DFT results

A Zr monovacancy (V(Zr)) in dizirconium silicide (I4/mcm, no. 140) was studied in DFT (PBEsol) (remark: the same calculation in r2SCAN missed its lab check on diffusion in compounds), where its effective formation energy at 300 °C and exact stoichiometry equals 3.88 eV. Within DFT (r2SCAN), an O atom (bonded to 2 Ga and 1 Zn; to 2 Ga and 2 Zn without the defect; 2.79 Å from the defect) at an O vacancy (charge +2; the missing O was bonded to 2 In, 1 Ga and 1 Zn; nearest metals In at 2.4 Å, In at 2.5 Å, Zn at 2.5 Å, Ga at 2.9 Å and Ga at 3.4 Å) in amorphous InGaZnO4 generated with a cooling rate of 3 K/ps (remark: such values missed their lab check; a learned potential made the glass) is found to have a ¹⁷O quadrupole coupling constant (C_Q) of 5.96 MHz and an asymmetry parameter of the nuclear quadrupole interaction of 0.31. Within RPBE//rev-vdW-DF2, atomic H adsorbed on Mo(321) precovered with 7.2 C per nm² (1.11 nm² cell) (remark: the same calculation in rev-vdW-DF2 missed its lab check on clean surfaces; the surface itself rearranges) is found to have a formation energy E_f with respect to gaseous H2 of -0.50 eV and a change in adsorbate binding energy from the clean surface (positive = weakened, negative = strengthened) of 0.19 eV. the gas-phase ligand exchange WCl6 + Al(CH3)3 → W(CH3)Cl5 + Al(CH3)2Cl was studied in ωB97X-D3(BJ), where its activation entropy ΔS‡ at 298 K and 1 bar for the singlet pathway from isolated reactants equals -186.9 J/(mol K) and its zero-point energy correction to the activation enthalpy from separated reactants (singlet pathway) equals 10.1 kJ mol⁻¹. A C atom (bonded to 3 H and S) of intact adsorbed MeSO3H on dried amorphous SiO2 substrate with exposed, strained silicon sites and 1.4 × 10¹⁴ free OH groups per cm² (coverage 0.69 × 10¹⁴ cm⁻²) was studied in PBEsol ΔSCF on r2SCAN+rVV10 geometries (remark: not checked against measurements; one small patch, and a learned potential made the glass; the surface is metastable, as it has a lower form; at best metastable, as a reacted form is lower), where its C 1s binding energy shift with respect to C bound to 3 H and one S in gaseous methanesulfonic acid equals 0.03 eV. Within rev-vdW-DF2//r2SCAN+rVV10, the reaction [C5H4N]* + MoF6 → F* + [C5H4N]MoF5* at a full inhibitor layer of pyridine (bound by pyridine → C5H4N* + ½ H2; 4.7 per nm²) on bare W(110) surface (1.48 nm² surface unit cell) (remark: not checked against measurements) is found to have a ΔE_rxn (separated reactants → adsorbed products) of -0.56 eV. Within DFT (r2SCAN), P migration by the interstitial mechanism in monoclinic HfO2 (P21/c) (path: the lowest for long-range travel within one plane, charge -1) (remark: a rival form or path lies close; not checked against measurements) is found to have a diffusion barrier at +1.5% volume change under isotropic (hydrostatic) strain of 1.327 eV, an Em at -2% biaxial (001) in-plane strain of 1.741 eV, an Em at +2% biaxial (001) in-plane strain of 1.261 eV, a hopping barrier at ε = -1% under uniaxial stress σ ∥ [100] of 1.737 eV and a hopping barrier at ε = +1% under uniaxial stress σ ∥ [100] of 1.434 eV. A vacancy of Ga in β-Ga2O3 (C2/m) (charge 0, spin 1/2, on the Ga site with 4 O at a mean 1.84 Å, about C1 symmetry, nucleus: Ga with 5 O at 1.87 to 2.08 Å, part of the defect, 3.19 Å from the atom with the most spin) was studied in hybrid DFT (HSE06) (remark: this charge is never the stable one; the isotropic part lacks core polarization), where its isotropic hyperfine parameter a(⁶⁹Ga) equals -4.13 MHz and its anisotropic part (A∥ − a_iso)/2 of the ⁶⁹Ga hyperfine interaction equals 0.44 MHz. The reaction SiH4(g) + H* → SiH3* + H2(g) (exchange with a surface group; the molecule's Si atom gives one of its own H atoms to the leaving group, and takes the surface's) at a surface Si atom at a step's edge on H-covered 4H-SiC(000-1) with bilayer steps (2.62 nm² cell) was studied in r2SCAN+rVV10 (remark: not checked against measurements), where its ΔE‡ (from the adsorbed state) equals 2.32 eV, its ETS relative to separated reactants equals 2.13 eV, its reverse reaction barrier relative to the adsorbed product state equals 1.93 eV and its energetic span δE, max(Ej − Ei) with state j after state i, desorption included equals 2.32 eV. CO2 adsorbed on Ni(111) was studied in r2SCAN+rVV10//rev-vdW-DF2 (remark: the same calculation in rev-vdW-DF2 missed its lab check), where its binding energy to the surface (negative if bound) equals -0.22 eV and its ΔEf (vs. H2O(g), CH4(g), H2(g)) equals 2.10 eV. Within rev-vdW-DF2, an ordered monolayer of the amine C6H7N (R-NH2 → RNH2*, R = phenyl) on clean (100) facet of TiN (molecules packed at 4.48 per nm², 2 to a cell) (remark: this kind of calculation missed its lab check; such changes were mostly too negative) is found to have a Φ_coated − Φ_uncoated of -0.98 eV. A Hf atom (bonded to 4 Cl, and to 2 N of the surface) of intact adsorbed HfCl4 on amorphous Si3N4 with NH2 and NH surface densities of 4.3 and 4.3 nm⁻², respectively (coverage 0.86 × 10¹⁴ cm⁻²) was studied in r2SCAN ΔSCF on r2SCAN+rVV10 geometries (remark: its lab check passed, but had no case like this; one small patch, and a learned potential made the glass; the surface is metastable, as it has a lower form; its calibration, in a metal, may not carry over; less sure, as electrons probably drifted into a level that the hole pulls down; less sure for a transition metal in a compound), where its Hf 4f7/2 core-level binding energy (CLBE, from the surface's pre-adsorption vacuum level, aligned to one measured peak) equals 21.21 eV. The removal of one surface atom as SiBr2(g) on originally adsorbate-free Si(100) with buckled dimer rows in p(2×2) order, with 6.8 Br nm⁻² added by adsorption (surface unit cell of 1.18 nm²) was studied in HSE06//r2SCAN+rVV10 (remark: not checked against measurements; an upper bound), where its ΔE_rem (minimum over sites found, any ligands supplied by the surface) equals 5.05 eV. Within transition-state theory on HSE06-D3(BJ)//r2SCAN+rVV10, tricarbonyl(trimethylenemethane)ruthenium adsorbed on a full inhibitor layer of 3-hexyne (bound by hexyne + H* → C6H11*; 2.7 per nm²) on amorphous MoO3 with 4.1 OH per nm² (a model of molybdenum's native oxide) (1.46 nm² cell) (remark: not checked against measurements; one patch of a glass that a learned potential made; with estimated vibrations) is found to have a log10 of the rate constant for non-dissociative desorption in s⁻¹ at 150 °C of 12.3. Within LC-ωPBE, a Si dangling bond with back-bonds to two Si and one Ge near the interface between SiO2 and Si0.75Ge0.25(110) pseudomorphic to Si (0.8 Å into the Si0.75Ge0.25 from interface 2, total charge 0, reaction: Si• + H2 → Si-H + H) (remark: one path at one site in one model; the released atom ends up bonded, not free; the same calculation in HSE06 missed its lab check) is found to have a forward barrier height of 1.26 eV, a reverse activation energy of 0.55 eV and a ΔE_rxn of 0.71 eV. The reaction Si-C + CH3OH → Si-OCH3 + H-C of one molecule with one Si-C bond in hydrogenated amorphous silicon carbonitride (a-SiCN:H, 39 at.% H, Si36N22C28H54 cell) (reaction at one 1.89 Å bond selected for a low product state, where the attacked Si has 1 H, 1 N and 2 C ligands and the departing C binds 1 H and 3 Si at 90°, 110° and 146° to that bond) was studied in r2SCAN on r2SCAN+rVV10 geometries (remark: not checked against measurements; the glass is a bond-switching model), where its reactant complex energy with respect to the isolated molecule and the empty glass equals -0.28 eV. the reaction SiH3(CF3)(g) + e⁻ → SiH3(g) + CF3⁻(g) was studied in CCSD(T)//ωB97X-D3(BJ) (remark: not checked against measurements), where its thermodynamic threshold energy at 0 K equals 1.88 eV. a freestanding (111)-oriented ZrO2 thin film 8 cation layers thick, cut from the ferroelectric orthorhombic Pca2_1 phase (P along c, adsorption of 1 OH⁻ on the P+ surface and 1 H⁺ on the P− surface per 46 Å²) was studied in one-shot HSE06 on r2SCAN+rVV10 orbitals and geometries (remark: not checked against measurements), where its surface formation energy (mean of both faces, relative to the crystal and free H2O at 0 K) equals 0.92 J m⁻², its excess energy over the bulk monoclinic (P21/c) polymorph and free H2O molecules at 0 K equals 226.0 meV per cation, its relative energy of the parent bulk polymorph, referenced to bulk monoclinic P21/c equals 62.4 meV per cation and its reaction energy relative to the bare film per pair of charges added to the surfaces, with uptake of H2O (negative if favorable) equals -2.307 eV. Within DFT (r2SCAN), an In atom (bonded to 5 O and 1 H; to 6 O without the defect; 2.02 Å from the defect) at an O vacancy holding two H (charge 0; as two H on metals; the missing O was bonded to 2 In and 2 Zn; nearest metals Zn at 2.0 Å, In at 2.1 Å, In at 2.2 Å, Zn at 2.5 Å and Zn at 3.4 Å) in amorphous InGaZnO_x (In/Ga/Zn molar ratio 2/1/1) (remark: not checked against measurements; a learned potential made the glass; with the core hole its sign may differ) is found to have an In 1s BE shift (initial state only) vs. mean In BE of the defect-free film of 0.62 eV and an initial-state contribution to the In 1s binding energy shift, referenced to the same atom with no defect present of 0.55 eV. the gas-phase reaction HfI4 + Si(OCH3)(OSiH3)3 → Hf(OSi(OSiH3)3)I3 + CH3I (second reactant: a molecular model of a methoxy group; surface modeled: silica) was studied in PW6B95-D3(BJ)//ωB97X-D3(BJ) (remark: not checked against measurements), where its ΔH of reaction at 298 K equals -79.0 kJ mol⁻¹. Within r2SCAN+rVV10, La-doped monoclinic ZrO2 (P21/c) with La on 12.5% of cation sites and charge-compensating vacancies on 3.12% of O sites (in-plane cell vectors of the polar phase's (111) plane scaled by +2% biaxial strain, own orientation of lowest energy, one special quasi-random Zr28La4O62 cell) is found to have an average Bader charge per La atom of 2.15 e, an average Bader charge per Zr atom of 2.67 e and an average Bader charge per O atom of -1.34 e. Within RPBE//r2SCAN+rVV10, the reaction Zn(dmae)* + F* + Hdmae(g) → Zn(dmae)2* + HF(g) (dmae = 2-dimethylaminoethoxide) at a top Zn atom (originally bonded to 4 F and 1 O) on fluorinated (10-10) facet of wurtzite-phase ZnO carrying 11.9 F per square nanometre (surface unit cell of 1.34 nm²) (remark: not checked against measurements; the surface is metastable, as it has a lower form) is found to have a reaction energy of the ligand uptake step of 1.05 eV. Within rev-vdW-DF2, adsorbed Al(CH3CH(CH2)CH3)F2 on the mixed Al–Rh-terminated (110) facet of RhAl is found to have a ΔZPVE on adsorption of 0 eV, a net Bader charge of the adsorbate of -0.35 e, a work-function difference between the surface with and without the adsorbate, one adsorbate per 1.01 nm² of -0.13 eV and a top harmonic vibrational frequency of the adsorbed species of 3002 cm^-1. The reaction In(tfac)2* + Htfac(g) → In(tfac)3* + H* (on O) (tfac = trifluoroacetylacetonate) at a top In atom (originally bonded to 5 O) on In2O3 (bixbyite), (111) surface, no adsorbates (surface unit cell of 1.78 nm²) was studied in r2SCAN+rVV10 (remark: not checked against measurements; a state may be metastable; crowded by its periodic images), where its reaction energy of the ligand uptake step equals -1.39 eV. Within r2SCAN with a full core hole, an O atom (neighbours Ga at 1.86 Å (which has 4 O), Zn at 1.99 Å (4 O), Zn at 2.05 Å (4 O), Zn at 2.14 Å (4 O)) in amorphous InGaZnO_x (In/Ga/Zn molar ratio 5/1/6) (defect-free, melt-quenched sample 3, broadened by 1 eV, energy scale aligned to the experimental peak of ZnO) (remark: not checked against measurements; a learned potential made the glass) is found to have an absorption cross-section at the only O K-edge peak of 1.61 Mb. the second intermediate in the aqueous cleavage of the Si-O bond of Si(OH)3-OSn(OH)3 (a cluster model of a silicate of Sn) by H3PO4 (3 further explicit waters, etchant at 1 mol/L, associative path; at this point: adduct) was studied in ωB97M-V/SMD//B3LYP-D4, where its Wiberg bond index of the Si–O bond to the leaving group equals 0.72, its IAO charge on the central Si atom equals 1.86 e and its IAO partial charge of the leaving oxygen atom equals -1.02 e. Within r2SCAN+rVV10, wurtzite-structure GaN containing 16.7 at.% magnesium and 16.7 at.% titanium relative to total cations ((0001) film, -2% epitaxial strain, one Ga32Mg8Ti8N48 SQS supercell, single-domain state) is found to have a clamped-ion piezoelectric stress constant e33 of -0.98 C m⁻², an internal-relaxation part of the piezoelectric stress coefficient e33 of 1.72 C m⁻² and a clamped-ion C33 of 431 GPa. the reaction NH3* → NH2* + H* on Ru(10-15) precovered with 8.9 O per nm² (1.35 nm² cell) was studied in RPBE//rev-vdW-DF2 (remark: not checked against measurements; the layer rearranges into a higher form than its reference, and a lower one may exist; the search may have missed a lower arrangement of the layer), where its reaction energy for separately adsorbed reactants and products equals 0.45 eV. the elementary step RuCl(CO)* → RuCl* + CO* on the Ru/Si-terminated (110) surface of RuSi in the CsCl structure type was studied in rev-vdW-DF2 (remark: this method missed its lab check), where its reaction barrier measured from the adsorbed reactant equals 0.80 eV. The reaction [C6H4N3]* + Hf(NMe2)4 → NMe2* + [C6H4N3]Hf(NMe2)3* (Hf(NMe2)4 = tetrakis(dimethylamido)hafnium) at a full inhibitor layer of benzotriazole (bound by benzotriazole → C6H4N3* + ½ H2; 4.7 per nm²) on bare Cu(111) (1.48 nm² cell, gas at 10 Pa) was studied in transition-state theory on r2SCAN+rVV10 (remark: not checked against measurements; a structure isn't fully relaxed; from a constrained structure, not a true saddle; the final products' energy is unknown; with estimated vibrations), where its log10 of the site-normalized net reaction rate in s⁻¹ at 150 °C, with competing channels neglected equals -60.3, its log10 of the site-normalized net reaction rate in s⁻¹ at 250 °C, with competing channels neglected equals -49.8 and its log10 of the site-normalized net reaction rate in s⁻¹ at 350 °C, with competing channels neglected equals -42.6. An N atom (bonded to 2 C and Sn) of intact adsorbed Sn(NMe2)4 on pristine CoSi2(111) terminated by a complete Si–Co–Si triple layer (coverage 0.91 × 10¹⁴ cm⁻²) was studied in RPBE ΔSCF on r2SCAN+rVV10 geometries (remark: not checked against measurements; partly dissociated, with a bond stretched by over 18%; at best metastable, as a reacted form is lower; the hole is probably overscreened in this small cell; a charge-transfer final state, so the main line may lie higher), where its vacuum-referenced N 1s binding-energy shift (using the adsorbate-free surface work function) relative to N bonded to 2 C and Sn in gaseous Sn(NMe2)4 equals -0.08 eV. Within DFT (r2SCAN), the F interstitial (F(i)) in dipalladium silicide (P-62m, no. 189) (most favorable position, F 1-fold coordinated by Si) is found to have a shortest F-Si interatomic distance of 1.70 Å and a separation of the fluorine atom from the closest ideal F-neighboring silicon lattice site of 1.10 Å.